Calculated properties

Q: What does r2SCAN meta-GGA give for orthorhombic SrYPt2 (Pmmn)?
A: The energy of formation is -1.12 eV/atom.

Task: estimate the r2SCAN meta-GGA result for rhombohedral Ta8Ni3Al13 (R-3m).
Answer: net moment 0.00 μB/atom

Task: estimate the r2SCAN meta-GGA result for cubic Hf2MnOs (Fm-3m).
Answer: shear modulus 78 GPa and Young's modulus 203 GPa

Task: estimate the r2SCAN meta-GGA result for LaPaSe2 (R-3m) (remark: the magnetic order is undecided).
Answer: largest atomic moment 1.07 μB, magnetisation 0.00 T, size of the spin polarisation at Fermi level 0.00 % and lead of parallel spins over the best other order -2 meV per magnetic atom